{"formula": "trigonal V2Fe", "sg": "No. 164", "case": "under 5 GPa", "xc": "DFT (PBEsol)", "near-Fermi-level density of states (DOS, window half-width ≈ 0.2 eV) [states/eV per atom]": 0.575}
{"formula": "orthorhombic Cr4N", "sg": "No. 65", "xc": "AM05", "near-Fermi-level density of states (DOS, window half-width ≈ 0.2 eV) [states/eV per atom]": 1.062}
{"formula": "orthorhombic cobalt monoboride (CoB)", "sg": "No. 62", "case": "+1.5% [001]/[010] shear strain", "xc": "r2SCAN meta-GGA", "near-Fermi-level density of states (DOS, window half-width ≈ 0.2 eV) [states/eV per atom]": 0.193, "E_strained − E_unstrained [meV/atom]": 1.209, "shear component of the stress tensor [GPa]": 3.403}
{"formula": "δ-Al3Ni2", "case": "uniaxial strain ∥ [11-20]: -3%", "xc": "optB88-vdW", "near-Fermi-level density of states (DOS, window half-width ≈ 0.2 eV) [states/eV per atom]": 0.260}
{"formula": "tetragonal Sc4ZrO4", "sg": "No. 87", "xc": "HSE06 hybrid DFT", "near-Fermi-level density of states (DOS, window half-width ≈ 0.2 eV) [states/eV per atom]": 0.321}
{"formula": "cubic MnAu2Ga", "sg": "No. 225", "case": "uniaxial strain ∥ [110]: +1.2%", "xc": "DFT (PBEsol)", "near-Fermi-level density of states (DOS, window half-width ≈ 0.2 eV) [states/eV per atom]": 0.402, "mean Fermi velocity ⟨v_F⟩ [10⁵ m/s]": 7.877, "spin polarization around the Fermi energy [%]": -18.34, "maximum spin magnetic moment on a single atom [Bohr magnetons]": 3.837}
{"formula": "cubic Ta2CrCu", "sg": "No. 225", "xc": "r²SCAN+SOC", "near-Fermi-level density of states (DOS, window half-width ≈ 0.2 eV) [states/eV per atom]": 0.722}
{"formula": "tetragonal Ru6ZnSi", "sg": "No. 123", "case": "in the Fe6ZnSi lattice", "xc": "DFT (PBEsol)", "remark": "doubtful: it relaxed to a cell whose proportions differ from the given one's by over 8%", "near-Fermi-level density of states (DOS, window half-width ≈ 0.2 eV) [states/eV per atom]": 0.969}
{"formula": "Ti2IrSi2", "sg": "P4/mbm", "xc": "BLYP", "near-Fermi-level density of states (DOS, window half-width ≈ 0.2 eV) [states/eV per atom]": 0.568}
{"formula": "monoclinic Zn2GaAl", "sg": "No. 12", "case": "under 16 GPa", "xc": "r2SCAN meta-GGA", "near-Fermi-level density of states (DOS, window half-width ≈ 0.2 eV) [states/eV per atom]": 0.262, "mean Fermi velocity ⟨v_F⟩ [10⁵ m/s]": 14.47}
{"formula": "TaPd3", "sg": "P63/mmc", "xc": "HSE06 hybrid DFT", "near-Fermi-level density of states (DOS, window half-width ≈ 0.2 eV) [states/eV per atom]": 0.392}
{"formula": "Au3Zn2Al", "sg": "Cmmm", "xc": "DFT-LDA", "near-Fermi-level density of states (DOS, window half-width ≈ 0.2 eV) [states/eV per atom]": 0.231}
{"formula": "hexagonal LaPt3Al2", "sg": "No. 191", "case": "+2.25% [0001]/[11-20] shear strain", "xc": "vdW-DF-C09", "near-Fermi-level density of states (DOS, window half-width ≈ 0.2 eV) [states/eV per atom]": 0.333, "E_strained − E_unstrained [meV/atom]": 2.015, "shear component of the stress tensor [GPa]": 1.566}
{"formula": "orthorhombic BaCu2Si", "sg": "No. 59", "case": "in the BaNi2Si lattice", "xc": "mBEEF", "near-Fermi-level density of states (DOS, window half-width ≈ 0.2 eV) [states/eV per atom]": 0.302}
{"formula": "hexagonal Y3PtAl3Sn2", "sg": "No. 189", "xc": "r2SCAN meta-GGA", "near-Fermi-level density of states (DOS, window half-width ≈ 0.2 eV) [states/eV per atom]": 0.461}
{"formula": "Si2CGe", "sg": "P-4m2", "case": "at 7.5 GPa", "xc": "r²SCAN+D3(BJ)-ATM", "near-Fermi-level density of states (DOS, window half-width ≈ 0.2 eV) [states/eV per atom]": 0.156, "mean Fermi velocity ⟨v_F⟩ [10⁵ m/s]": 4.886}
{"formula": "cubic Li3Tl", "sg": "No. 225", "case": "(111) in-plane biaxial strain of +1%, no out-of-plane cell relaxation", "xc": "HISS", "near-Fermi-level density of states (DOS, window half-width ≈ 0.2 eV) [states/eV per atom]": 0.341, "mean Fermi velocity ⟨v_F⟩ [10⁵ m/s]": 9.820, "E_strained − E_unstrained [meV/atom]": 0.715, "direction-averaged in-plane stress σ_ip (positive for tension) [GPa]": 0.632}
{"formula": "orthorhombic WNb2Mo3", "sg": "No. 65", "xc": "DFT (PBEsol)", "near-Fermi-level density of states (DOS, window half-width ≈ 0.2 eV) [states/eV per atom]": 0.525, "G_VRH [GPa]": 105.9, "Young's modulus (Voigt–Reuss–Hill average) [GPa]": 278.7, "ħω_p (directional average) [eV]": 7.372, "product of resistivity and electron mean free path, averaged over directions [10⁻¹⁶ Ω m²]": 7.643, "Poisson's ratio ν_H in the Hill approximation": 0.316}
{"formula": "hexagonal La2Cu2GeSn", "sg": "No. 187", "xc": "vdW-DF", "near-Fermi-level density of states (DOS, window half-width ≈ 0.2 eV) [states/eV per atom]": 0.470}
{"formula": "CePt5", "sg": "P6/mmm", "xc": "PBEsol+SOC", "near-Fermi-level density of states (DOS, window half-width ≈ 0.2 eV) [states/eV per atom]": 1.654, "maximum spin magnetic moment on a single atom [Bohr magnetons]": 0.230, "largest absolute orbital contribution to an atom's magnetic moment [Bohr magnetons]": 0.166}
{"formula": "LaNiZn4", "sg": "P-6m2", "xc": "WC", "near-Fermi-level density of states (DOS, window half-width ≈ 0.2 eV) [states/eV per atom]": 0.585}
{"formula": "orthorhombic divanadium hydride (V2H)", "sg": "No. 21", "case": "in the Ta2H lattice", "xc": "HSE06 hybrid DFT", "near-Fermi-level density of states (DOS, window half-width ≈ 0.2 eV) [states/eV per atom]": 0.462, "mean Fermi velocity ⟨v_F⟩ [10⁵ m/s]": 3.801}
{"formula": "tetragonal AgLaSn", "sg": "No. 129", "xc": "r2SCAN meta-GGA", "near-Fermi-level density of states (DOS, window half-width ≈ 0.2 eV) [states/eV per atom]": 0.287, "ħω_p (directional average) [eV]": 2.156, "basal-plane Drude plasma energy ħω_p [eV]": 2.436, "bare c-axis plasma frequency ω_p,c [eV]": 1.439, "product of resistivity and electron mean free path, averaged over directions [10⁻¹⁶ Ω m²]": 48.30, "ρλ perpendicular to the c-axis [10⁻¹⁶ Ω m²]": 41.54}
{"formula": "tetragonal MgSc2Zr", "sg": "No. 99", "xc": "r2SCAN meta-GGA", "near-Fermi-level density of states (DOS, window half-width ≈ 0.2 eV) [states/eV per atom]": 1.069, "mean Fermi velocity ⟨v_F⟩ [10⁵ m/s]": 2.227, "ħω_p (directional average) [eV]": 2.821, "basal-plane Drude plasma energy ħω_p [eV]": 3.221, "bare c-axis plasma frequency ω_p,c [eV]": 1.768, "product of resistivity and electron mean free path, averaged over directions [10⁻¹⁶ Ω m²]": 19.59}
{"formula": "Ti4N3", "sg": "I4/mmm", "xc": "HSE06 hybrid DFT", "near-Fermi-level density of states (DOS, window half-width ≈ 0.2 eV) [states/eV per atom]": 0.376}
{"formula": "orthorhombic W2Ta", "sg": "No. 63", "case": "in the W2Mo lattice", "xc": "optB86b-vdW", "near-Fermi-level density of states (DOS, window half-width ≈ 0.2 eV) [states/eV per atom]": 0.385}
{"formula": "Cu2Ni3Sn2", "sg": "R-3m", "case": "on the lattice of Au2Ni3Sn2", "xc": "r2SCAN meta-GGA", "near-Fermi-level density of states (DOS, window half-width ≈ 0.2 eV) [states/eV per atom]": 0.499}
{"formula": "ZrAlGe", "sg": "P-62m", "xc": "DFT-LDA", "near-Fermi-level density of states (DOS, window half-width ≈ 0.2 eV) [states/eV per atom]": 0.659}
{"formula": "trigonal SrZrCu2Zn2", "sg": "No. 164", "xc": "r2SCAN meta-GGA", "near-Fermi-level density of states (DOS, window half-width ≈ 0.2 eV) [states/eV per atom]": 0.630, "ħω_p (directional average) [eV]": 4.293, "basal-plane Drude plasma energy ħω_p [eV]": 5.077, "product of resistivity and electron mean free path, averaged over directions [10⁻¹⁶ Ω m²]": 13.62, "ρλ perpendicular to the c-axis [10⁻¹⁶ Ω m²]": 9.974}
{"formula": "A15 V3Ir", "sg": "Pm-3n", "case": "-1.5% uniaxial strain along [001]", "xc": "DFT (PBEsol)", "near-Fermi-level density of states (DOS, window half-width ≈ 0.2 eV) [states/eV per atom]": 0.665, "E_strained − E_unstrained [meV/atom]": 4.018, "uniaxial stress (+ tensile, − compressive) [GPa]": -6.467}
{"formula": "rhombohedral Sc4PdNi2Cu", "sg": "No. 166", "xc": "vdW-DF-C09", "near-Fermi-level density of states (DOS, window half-width ≈ 0.2 eV) [states/eV per atom]": 0.655}
{"formula": "LaCuZnAl2", "sg": "I-4m2", "xc": "SOGGA", "near-Fermi-level density of states (DOS, window half-width ≈ 0.2 eV) [states/eV per atom]": 0.437}